Calculations on AlSb (space group P42/mnm) with hybrid DFT (HSE06) yield a calculated least direct gap of 1.56 eV and a calculated band gap with spin-orbit coupling of 1.12 eV. Experimentally, AlSb (sphalerite, F-43m) has a band gap of 1.58 eV (300 K, indirect). Experimentally, AlSb (zincblende, F-43m) has a smallest direct gap of 2.22 eV.

Calculations on Zn2P2O7 (space group C2/c) with hybrid DFT (HSE06) yield a calculated least direct gap of 5.95 eV.

Calculations on Gd10Lu3Sc3O24 (space group R-3) with hybrid DFT (HSE06) yield a calculated least direct gap of 5.13 eV and a calculated band gap with spin-orbit coupling of 5.05 eV.

With hybrid DFT (HSE06), we obtain for Sr3Tl4O5 (space group P21/m) a calculated least direct gap of 2.74 eV, a calculated band gap with spin-orbit coupling of 2.60 eV, a density of 7.41 g/cm³ and an energy above competing phases of 29 meV/atom.